## ZrO₂:(In,Ta) in the polar Pca2₁ phase, on 3.12% and 3.12% of cation sites respectively, unstressed, a single quasi-random Zr₃₀InTaO₆₄ supercell, uniform P reversal in which polar and spacer layers trade places
r2SCAN+rVV10 results
remark: the band's highest image may be no saddle; another path to the same state is lower
volume per cation site (at the transition state): 36.84 Å³
computed band gap (at the transition state): 4.75 eV

## antipolar Pbca phase of ZrO₂, epitaxial constraint: polar phase (111), biaxial strain -1%, orientation chosen by lowest energy for this phase
r2SCAN+rVV10 results
volume per cation site: 33.35 Å³
mean in-plane stress (positive if tensile): -3.2 GPa

## Hf₀.₅Zr₀.₅O₂ (polar orthorhombic Pca2₁) doped with Gd on 6.25% of the cation sublattice and charge-balanced by vacancies on 1.56% of O sites, film orientation (111), biaxial strain -3%, one Hf₁₅Zr₁₅Gd₂O₆₃ SQS, switching path: uniform, via tetragonal
r2SCAN+rVV10 results
remark: 4f levels left out
volume per cation site (at the transition state): 33.18 Å³
computed band gap (at the transition state): 4.03 eV

## tetragonal P42/nmc HfO₂ with Be substituting 3.12% of the cation sites and charge-compensating vacancies on 1.56% of the O sites, relaxed lattice parameters and positions (zero stress), one Hf₃₁BeO₆₃ SQS, no configurational averaging
r2SCAN+rVV10 results
remark: the tetragonal cell is distorted, and is tetragonal only on average
volume per cation site: 32.99 Å³

## wurtzite GaN with 4.17% Ca and 4.17% Hf on the cation sublattice, zero stress, single Ga₄₄Ca₂Hf₂N₄₈ SQS, homogeneous polarization switching via the nonpolar h-BN-like phase
r2SCAN+rVV10 results
volume per cation site (at the transition state): 22.77 Å³
c/a ratio (at the transition state): 1.398
computed band gap (at the transition state): 1.80 eV

## oxygen-deficient ferroelectric o-phase HfO₂ (Pca2_1), uncompensated, O-site vacancy fraction 3.12%, (001) film at 0% biaxial strain, Hf32O62 cell, uniform polarization reversal with oxygen crossing the cation planes, through Pbcm
r2SCAN+rVV10 results
volume per cation site (at the transition state): 31.85 Å³
computed band gap (at the transition state): 2.11 eV

## polar orthorhombic (Pca21) Hf0.5Zr0.5O2, (111) film at +1% biaxial strain, one quasi-random Hf16Zr16O64 cell, uniform polarization reversal with oxygen crossing the cation planes, through Pbcm
r2SCAN+rVV10 results
volume per cation site (at the transition state): 33.25 Å³
computed band gap (at the transition state): 4.64 eV

## wurtzite AlN with In on 8.33% of the cation sites, (0001) film at -2% biaxial strain, one quasi-random Al44In4N48 cell
r2SCAN+rVV10 results
volume per cation site: 20.86 Å³
c/a ratio: 1.656
mean internal parameter u: 0.3756
mean in-plane stress (positive if tensile): -10.0 GPa

## tetragonal P42/nmc HfO₂ with Y substituting 6.25% of the cation sites and charge-compensating vacancies on 1.56% of the O sites, epitaxially strained to the (001) plane of the polar phase at -1% biaxial strain, in its own lowest-energy orientation, single Hf₃₀Y₂O₆₃ SQS
r2SCAN+rVV10 results
volume per cation site: 32.92 Å³
mean in-plane stress (positive if tensile): -2.8 GPa

## wurtzite GaN with 4.17% Mg and 4.17% Zr on the cation sublattice, fully relaxed, one Ga₄₄Mg₂Zr₂N₄₈ SQS, lowest unconstrained polarization switching pathway found for 48 f.u.
r2SCAN+rVV10 results
volume per cation site (at the transition state): 23.62 Å³
c/a ratio (at the transition state): 1.639
computed band gap (at the transition state): 2.15 eV

## Al,Sc-codoped polar orthorhombic (Pca2_1) HfO₂ with Al on 3.12% and Sc on 3.12% of the cation sites and compensating vacancies on 1.56% of the O sites, stress-free, single Hf₃₀AlScO₆₃ special quasirandom structure, collective polarization reversal through the nonpolar tetragonal intermediate
r2SCAN+rVV10 results
volume per cation site (at the transition state): 33.12 Å³
computed band gap (at the transition state): 4.67 eV

## Sc-substituted AlN in the layered hexagonal phase, kept flat, with Sc at 25% cation-site occupancy, relaxed lattice parameters and positions (zero stress), one Al₃₆Sc₁₂N₄₈ SQS, no configurational averaging
r2SCAN+rVV10 results
volume per cation site: 21.18 Å³
c/a ratio: 1.252